First-principles data

With r²SCAN+rVV10 on rev-vdW-DF2 geometries, we obtain for an ordered monolayer of the sulfonic acid C10H5F17O3S (R-SO3H → RSO3* + H*, R = 1H,1H,2H,2H-perfluorodecyl, H* on a surface anion) on pristine α-Al2O3(1-102) (2.74 molecules/nm², 2 per cell) (remark: not checked against measurements) a reaction energy per molecule (from the uncoated surface and the gas, negative if favourable) of -4.47 eV. Calculations on an ordered monolayer of the thiol C10H5F17S (R-SH → RS* + ½ H2, R = 1H,1H,2H,2H-perfluorodecyl) on clean Cu(110) (3.72 molecules/nm², 2 per cell) with rev-vdW-DF2 (remark: not checked against measurements; without the metal adatoms that real thiolates bind; a thicker slab binds a little more weakly) yield a reaction energy per molecule (from the uncoated surface and the gas, negative if favourable) of -2.09 eV and a reaction energy per area (from the uncoated surface and the gas, negative if favourable) of -7.8 eV/nm². Calculations on an ordered monolayer of the aminosilane C16H21NSi (O-H* + R-SiMe2(NMe2) → O-SiMe2R* + HNMe2, R = biphenyl-4-yl) on (0001) face of 4H-SiC fully covered with OH, one on each surface Si atom (2.04 molecules/nm², 1 per cell) with rev-vdW-DF2 (remark: not checked against measurements; on the hexagonally stacked one of this polytype's two terraces; the reference surface relaxed to a lower form) yield a reaction energy per molecule (from the uncoated surface and the gas, negative if favourable) of -0.69 eV and a reaction energy per area (from the uncoated surface and the gas, negative if favourable) of -1.4 eV/nm². With optB88-vdW on rev-vdW-DF2 geometries, we obtain for an ordered monolayer of the phosphonic acid C11H25O4P (R-PO(OH)2 → RPO3H* + ½ H2, R = 11-hydroxyundecyl) on unmodified TiN (100) surface (3.2 molecules/nm², 2 per cell) (remark: not checked against measurements) a reaction energy per molecule (from the uncoated surface and the gas, negative if favourable) of -4.46 eV. With r²SCAN+rVV10 on rev-vdW-DF2 geometries, we obtain for an ordered monolayer of the alkene C9H10 (Si-H* + R-CH=CH2 → Si-CH2CH2R*, R = benzyl) on Si(111), with one H on each top Si atom (5.21 molecules per nm², 2 per cell) (remark: not checked against measurements) a reaction energy per molecule (from the uncoated surface and the gas, negative if favourable) of -1.52 eV. Calculations on an ordered monolayer of the carboxylic acid C9H18O2 (R-COOH → RCOO* + ½ H2, R = octyl) on bare θ-TaN(0001), Ta termination (3.84 molecules/nm², 2 per cell) with r²SCAN+rVV10 on rev-vdW-DF2 geometries (remark: not checked against measurements; the uncoated surface has a lower, rebuilt form; a carboxylate has bent over, and binds through its carbon too) yield a reaction energy per molecule (from the uncoated surface and the gas, negative if favourable) of -4.09 eV. Calculations on an ordered monolayer of the sulfonic acid C4H10O3S (R-SO3H → RSO3* + ½ H2, R = butyl) on unmodified NiAl (110) surface (4.33 molecules/nm², 1 per cell) with optB88-vdW on rev-vdW-DF2 geometries (remark: not checked against measurements) yield a reaction energy per molecule (from the uncoated surface and the gas, negative if favourable) of -2.40 eV. With rev-vdW-DF2, we obtain for an ordered monolayer of the alkyne C12H5F17 (R-C≡CH → RCC* + ½ H2, R = 1H,1H,2H,2H-perfluorodecyl) on clean Ir(111) (2.24 molecules/nm², 1 per cell) (remark: not checked against measurements; a thicker slab probably binds a little more strongly) a reaction energy per molecule (from the uncoated surface and the gas, negative if favourable) of -2.37 eV and a reaction energy per area (from the uncoated surface and the gas, negative if favourable) of -5.3 eV/nm². With BEEF-vdW on rev-vdW-DF2 geometries, we obtain for an ordered monolayer of the carboxylic acid C12H25NO2 (R-COOH → RCOO* + ½ H2, R = 11-aminoundecyl) on bare Ta(110) (4.35 molecules per nm², 1 per cell) (remark: not checked against measurements; a carboxylate has bent over, and binds through its carbon too) a reaction energy per molecule (from the uncoated surface and the gas, negative if favourable) of -3.61 eV. Calculations on an ordered monolayer of the thiol C12H26S (R-SH → RS* + H*, R = dodecyl, H* on a surface anion) on bare RuO2(110) (5.1 molecules per nm², 2 per cell) with BEEF-vdW on rev-vdW-DF2 geometries (remark: not checked against measurements; r2SCAN+rVV10's magnetism here may be an artefact; a packing that reacted further is lower, so the layer may not last; without spin, though the layer may be magnetic) yield a reaction energy per molecule (from the uncoated surface and the gas, negative if favourable) of -2.17 eV. Calculations on an ordered monolayer of the alcohol C18H38O (R-OH → RO* + H*, R = octadecyl, H* on a surface anion) on clean monoclinic ZrO2(001) (3.73 molecules/nm², 1 per cell) with BEEF-vdW on rev-vdW-DF2 geometries (remark: not checked against measurements; the surface may rebuild to a lower form) yield a reaction energy per molecule (from the uncoated surface and the gas, negative if favourable) of -2.49 eV. With BEEF-vdW on rev-vdW-DF2 geometries, we obtain for an ordered monolayer of the carboxylic acid C13H23F3O2 (R-COOH → RCOO* + H*, R = 12,12,12-trifluorododecyl, H* on a surface anion) on bare rutile TiO2(110) (3.49 molecules/nm², 2 per cell) (remark: not checked against measurements; sensitive to the slab's thickness) a reaction energy per molecule (from the uncoated surface and the gas, negative if favourable) of -2.02 eV. Calculations on an ordered monolayer of the thiol C11H25NS (R-SH → RS* + ½ H2, R = 11-aminoundecyl) on bare Ag(111) (4.63 molecules per nm², 1 per cell) with r²SCAN+rVV10 on rev-vdW-DF2 geometries (remark: not checked against measurements; without the metal adatoms that real thiolates bind) yield a reaction energy per molecule (from the uncoated surface and the gas, negative if favourable) of -1.84 eV. With rev-vdW-DF2, we obtain for an ordered monolayer of the amine C10H6F17N (R-NH2 → RNH2*, R = 1H,1H,2H,2H-perfluorodecyl) on bare hexagonal La2O3(0001) (2.49 molecules per nm², 1 per cell) (remark: not checked against measurements) a reaction energy per molecule (from the uncoated surface and the gas, negative if favourable) of -1.32 eV and a reaction energy per area (from the uncoated surface and the gas, negative if favourable) of -3.3 eV/nm². Calculations on an ordered monolayer of the amine C18H39N (R-NH2 → RNH2*, R = octadecyl) on bare Au(111) (5.49 molecules per nm², 2 per cell) with rev-vdW-DF2 (remark: not checked against measurements; without the herringbone reconstruction; not every molecule is bonded to the surface) yield a reaction energy per molecule (from the uncoated surface and the gas, negative if favourable) of -2.06 eV and a reaction energy per area (from the uncoated surface and the gas, negative if favourable) of -11.3 eV/nm². Calculations on an ordered monolayer of the thiol C18H38S (R-SH → RS* + H*, R = octadecyl, H* on a surface anion) on bare tetragonal SrTiO3(001), SrO-ended (4.95 molecules/nm², 3 per cell) with r²SCAN+rVV10 on rev-vdW-DF2 geometries (remark: not checked against measurements; protons moved, so the layer isn't quite the equation's product) yield a reaction energy per molecule (from the uncoated surface and the gas, negative if favourable) of -2.73 eV.